Q: What does ωB97M-V/SMD//B3LYP-D4 with no outer waters give for the aqueous conversion of [WO2(C9H6NO)(OH)(H2O)] (distorted octahedral, singlet, ligand bound by 1 phenolic O and 1 ring N) to [WO2(C9H6NO)(OH)] (trigonal bipyramidal, singlet, ligand bound by 1 phenolic O and 1 ring N) (balanced by liquid water; ligand, in any protonation state: 8-hydroxyquinolinate) (remark: not checked against measurements)?
A: The Gibbs energy change under standard-state conditions at 25 °C is 10.6 kJ/mol.

Task: estimate the r²SCAN ΔSCF on r²SCAN+rVV10 geometries result for a surface Si atom (bonded to 3 Co and Si, and to N of the adsorbate; level with the adsorbate-free surface's top heavy atom) beside intact adsorbed Sn(NMe2)4 on bare CoSi2(111), ending in a Si-Co-Si trilayer (coverage 0.91 per nm²) (remark: its lab check passed, but had no case like this; partly dissociated, with a bond stretched by over 18%; at best metastable, as a reacted form is lower).
Answer: silicon 2p3/2 electron binding energy below the Fermi level after calibration against a single experimental peak 99.34 eV, XPS chemical shift of Si 2p3/2 from the substrate component -0.05 eV, Si 2p3/2 CLS in the initial-state approximation, relative to the substrate peak 0.03 eV and core-hole screening contribution to the Si 2p3/2 BE shift relative to the substrate signal -0.08 eV

Task: estimate the r²SCAN+rVV10 result for a single Ru atom on free-standing graphene with a 3-atom vacancy cluster (trivacancy) (at the transition state for passing through).
Answer: absolute out-of-plane displacement from the sheet mid-plane 0.00 Å, QTAIM charge of Ru 0.89 e, m$_{Hirshfeld}$(Ru) 1.05 μ_B, M$_{tot}$ 0 μ_B, nearest-neighbour Ru–C distance 2.01 Å and deformation energy of the sheet 2.41 eV

Q: What does optB88-vdW//rev-vdW-DF2 give for Al(N(CH$_3$)$_2$)2Br* dissociation to Al(N(CH$_3$)$_2$)Br* + N(CH$_3$)$_2$* on the Al/Sc termination of Al$_3$Sc(111) (remark: this method puts whole depositions too far uphill)?
A: The energy of reaction with all species adsorbed separately is 0.18 eV.

Task: estimate the PBEsol on HSE06 geometries result for C$_{i}$ in alpha-quartz SiO$_2$ (space group P3$_2$21) (charge +1, spin 1/2, about C1 symmetry, nucleus: Si with 3 O at 1.58 Å and 1 C at 1.97 Å, 2.69 Å from the atom with the most spin) (remark: a lower, rearranged state exists; the isotropic part lacks core polarization).
Answer: Si-29 contact hyperfine constant -171 MHz and b(²⁹Si) (A∥ = a + 2b) -15.2 MHz

Task: estimate the harmonic transition-state theory on RPBE//rev-vdW-DF2 result for transfer of the CH$_3$C(O)CHC(CH$_2$)O ligand from adsorbed Co(CH$_3$C(O)CHC(CH$_2$)O) to the Co(0001) surface, giving Co* and CH$_3$C(O)CHC(CH$_2$)O*.
Answer: lg(k$_{fwd}$/s⁻¹) at 200 °C 4.8, lg(k$_{fwd}$/s⁻¹) at 300 °C 6.1, lg(k$_{fwd}$/s⁻¹) at 400 °C 7.0 and log10 of the reverse rate coefficient in s⁻¹ per surface site at 300 °C, for unit coverages of the reacting species 9.4

Q: What does RPBE on r²SCAN+rVV10 geometries give for single Ag atom on freestanding 1T-SnS$_2$ monolayer with one S vacancy in the top S layer (remark: not checked against measurements)?
A: The through-sheet diffusion barrier from above, starting at the landing site is 1.46 eV and the penetration barrier from below, relative to the landing site is 1.50 eV.

Task: estimate the RPBE//rev-vdW-DF2 result for SiF$_4$(ads) → SiF$_3$(ads) + F(ads) on Ti$_5$Si$_3$(0001) with mixed Si/Ti termination (remark: the program warned about an electronic state; the barrier may be too low, as DFT didn't follow the whole path).
Answer: forward activation barrier from the adsorbed reactant 0.08 eV and transition-state energy referenced to the vapor-phase reactant -0.48 eV

Task: estimate the rev-vdW-DF2 result for an ordered monolayer of the sulfonic acid C12H26O3S (R-SO3H → RSO3* + ½ H2, R = dodecyl) on clean Mo(110) (remark: not checked against measurements; a small difference, which magnifies errors).
Answer: energy change per molecule added on taking the packing density from 3.58 to 4.09 per nm² (negative if energy is released) -3.8 eV and energy change per molecule added on taking the packing density from 4.09 to 4.77 per nm² (negative if energy is released) -3.7 eV

Task: estimate the DFT-HSE06 result for Na$_{i}$ in 2H-WSe$_2$ (space group P6$_3$/mmc).
Answer: minimum Na–Se interatomic distance in charge state +1 2.65 Å

Q: What does r²SCAN+rVV10 give for the reaction O-H* + AlMe2(OiPr) → O-AlMe(OiPr)* + CH4 (first ligand exchange) on β-phase Ga$_2$O$_3$(010) surface after hydroxylation, with areal densities of 5.8 nm⁻² for terminal OH and 5.8 nm⁻² for bridging OH (1.37 nm² cell)?
A: The ΔZPE‡ (transition state minus adsorbed state) is -0.07 eV, the ΔZPE of the transition state relative to the separated reactants is -0.05 eV, the ZPE correction to the adsorption energy of the unreacted adsorbed state is 0.02 eV and the difference in zero-point energy between the separated products and the separated reactants (products minus reactants) is 0.00 eV.

Q: What does PBEsol ΔSCF on r²SCAN+rVV10 geometries give for a surface O atom (bonded to 2 Al, and to B of the adsorbate; 0.5 Å above the adsorbate-free surface's top heavy atom; one of 2 alike) beside reacted BCl3 (split into BCl2 (on Al and O) and Cl (on Al)) on bare alpha-Al$_2$O$_3$ (0001) (coverage 0.73 per nm²) (remark: its lab check passed, but had no case like this; other products may be lower)?
A: The O 1s binding energy (referenced to the vacuum level of the adsorbate-free surface, calibrated to one measured line) is 536.87 eV and the XPS chemical shift of O 1s from the substrate component is 1.40 eV.

Q: What does ωB97M-V/SMD//B3LYP-D4 give for the second transition state in the aqueous cleavage of the Si-N bond of Si(NH2)2-NH in the ring Si(NH2)2NH(SiH2NH) (a cluster model of silicon nitride) by F⁻ (3 further explicit waters, etchant at 1 mol/L, associative path; at this point: H transfer)?
A: The Wiberg bond order between the central Si and the leaving N is 0.43, the charge of the central Si in Knizia's intrinsic atomic orbital scheme is 1.75 e and the leaving-nitrogen IAO charge is -1.08 e.

Task: estimate the DFT-r2SCAN result for silicon-doped Hf$_{0.5}$Zr$_{0.5}$O$_2$, monoclinic P21/c polymorph, 6.25% cation-site doping (clamped to the polar phase's (001) plane at -1% biaxial strain, in its own lowest orientation, one quasi-random Hf15Zr15Si2O64 cell) (remark: not checked against measurements; the monoclinic phase is strongly distorted).
Answer: min(a$_{pc}$, b$_{pc}$, c$_{pc}$) 4.984 Å, b$_{pc}$ (a$_{pc}$ ≤ b$_{pc}$ ≤ c$_{pc}$) 5.267 Å and longest edge of the pseudocubic cell 5.393 Å

Task: estimate the harmonic transition-state theory on r²SCAN+rVV10//rev-vdW-DF2 result for CH$_3$CH$_2$CH$_3$(a) → CH$_3$CH$_2$CH$_2$(a) + H(a) on the Si-terminated (10$\bar{1}$2) face of NbSi$_2$ (remark: the same calculation in rev-vdW-DF2 missed its lab check on barriers).
Answer: lg(k$_{fwd}$/s⁻¹) at 200 °C -0.3, lg(k$_{fwd}$/s⁻¹) at 300 °C 1.8, lg(k$_{fwd}$/s⁻¹) at 400 °C 3.2, log10 of the reverse rate coefficient in s⁻¹ per surface site at 300 °C, for unit coverages of the reacting species -2.4 and log10 of the probability of reaction per surface impingement from the gas at 300 °C -10.8

Q: What does PBEsol (partly with r²SCAN force constants) + T-matrix and Boltzmann transport give for F on C's site in 4H-SiC (space group P63mc) (4H polytype, hexagonal (h) C site, neutral, 1 unpaired electron, F relaxed off the site, 1e20 defects/cm³, averaged over directions) (remark: the same calculation in r2SCAN missed its lab check; leaves out scattering by the defect's spin or reorientation; may not be converged in the phonon mesh; from a small supercell, whose images affect the defect strongly; rough, as an atom is too loosely held to be harmonic)?
A: The relative lowering of the 300 K lattice thermal conductivity is 70 % and the Δ(1/κ) at 300 K is 5.4 m K/kW.

Q: What does r²SCAN+rVV10 give for NF$_3$ adsorbed on the (0001) face of β-Si$_3$N$_4$ carrying 6.0 × 10¹⁴ cm⁻² NH$_2$ and 6.0 × 10¹⁴ cm⁻² NH (coverage 0.67 per nm², intact) (remark: not checked against measurements)?
A: The E$_{slab}$+ads − E$_{slab}$ − E$_{ads}$,free is -0.31 eV.

Task: estimate the PBE0-D3(BJ)//ωB97X-D3(BJ) result for the gas-phase abstraction Ru(PhEt)(chd) + CH3 → Ru(cyclo[C(CH2CH2)CHCHCHCHCH])(chd) + CH4 (PhEt: ethylbenzene, chd: 1,3-cyclohexadiene) (remark: the same calculation in ωB97M-V missed its lab check on activation energies).
Answer: activation enthalpy ΔH‡ at 298 K for the doublet pathway from isolated reactants 39.2 kJ/mol

Task: estimate the ωB97M-V//ωB97X-D3(BJ) result for removal of one neutral hydrogen atom from gaseous Ge$_2$H$_6$⁻ to leave GeH$_2$(GeH$_3$)⁻ (remark: not checked against measurements; the ion is at best metastable).
Answer: energy change on dissociation at 0 K 1.11 eV

Task: estimate the DFT-r2SCAN result for an O vacancy near the interface of Hf$_{0.5}$Zr$_{0.5}$O$_2$/SiO$_2$ on Si(001) (0.1 Å into the amorphous SiO2 from interface 3, the second interface of SiO2 with Hf0.5Zr0.5O2, at a site bonded to 2 Hf + 1 Zr) (remark: one site in one model; the same calculation in HSE06 missed its lab check).
Answer: (+1/0) charge transition level above the Si VBM 0.14 eV

Task: estimate the DFT-PBEsol result for rutile TiO$_2$ with 1 Al_Ti and 1 H_i per 8-f.u. cell (lowest arrangement found, (110) film at -2% biaxial strain, space group P1, the ideal rutile cell's axes a ≤ b, single domain at 0 K and fixed strain) (remark: the same calculation in r2SCAN+rVV10 missed its lab check; the cell is polar, so this may be a frozen ferroelectric's response; undoped rutile TiO2 comes out much too soft).
Answer: smallest principal component of the static permittivity tensor 42.4, middle eigenvalue of ε$_{static}$ 48.2 and largest principal static dielectric constant 72.0

Task: estimate the PBEsol on rescaled r²SCAN geometries result for a pair of substitutional magnesium (replacing aluminum) and interstitial oxygen atoms in Al (space group Fm$\bar{3}$m) (108-site supercell, 4.39 Å apart, sharing 1 host neighbour, O beside 4 Al) (remark: not checked against measurements; takes r2SCAN's k-mesh correction, which is too large for this functional; may not be converged with the k-mesh).
Answer: E$_{bind}$ (> 0 attractive, < 0 repulsive) 0.042 eV

Q: What does r²SCAN+rVV10//rev-vdW-DF2 give for the splitting of adsorbed CH$_3$CH$_2$C into adsorbed CH$_3$CHC and one hydrogen adatom on the nitrogen-terminated (10$\bar{1}$1) plane of epsilon-phase TaN (remark: not checked against measurements)?
A: The energy of reaction with all species adsorbed separately is -0.39 eV.

Task: estimate the PBE0-D3(BJ)//ωB97X-D3(BJ) result for the gas-phase dissociative ionization e⁻ + MoO2Cl(OtBu) → MoOCl(OtBu) + O⁺ + 2 e⁻ (remark: not checked against measurements).
Answer: 0 K thermochemical limit for the reaction 19.98 eV